First-principles data

| crystal | space group | theory | result |
|---|---|---|---|
| rhombohedral Pu3RhNa4S8 | R-3m, rhombohedral | r²SCAN | magnetisation μ0M 0.49 T |
| Mg4PdCu | I422 | r²SCAN | reflectivity (450 nm) 74 %; reflectivity (550 nm) 82 %; reflectivity (633 nm) 82 %; reflectivity (650 nm) 82 % |
| tetragonal Pd6CrTe2 | I4mm, tetragonal | r²SCAN | elastic shear modulus 32.7 GPa; E 89.1 GPa; Poisson's ratio (μ) 0.36; ρ 9.51 g/cm³; incompressibility K 108 GPa; Ranganathan–Ostoja-Starzewski anisotropy index 0.15 |
| orthorhombic Pt2Ru2La5 | Cmce, orthorhombic | r²SCAN | C_abs/V of a small sphere in water (400–700 nm) 14 μm²/μm³; C_abs/V of a small sphere in water (700–1350 nm) 3.8 μm²/μm³ |
| trigonal Mg3Y9C2 | P-3m1, trigonal | r²SCAN | m(C) -0.04 μ_B |
| Ba8Ca | I4/mmm | r²SCAN | Ba–Ba nearest-neighbor distance 4.37 Å; nearest-neighbour bond length d(Ba–Ca) 4.40 Å |
| monoclinic CdS6I2 | C2/m, monoclinic | r²SCAN+rVV10 | S–S nearest-neighbor distance 2.07 Å; nearest-neighbour bond length d(Cd–S) 2.76 Å; nearest-neighbour bond length d(Cd–I) 2.94 Å |
| rhombohedral PuPb2AgO6 | R3, rhombohedral | HSE06 | computed Eg^dir 2.34 eV |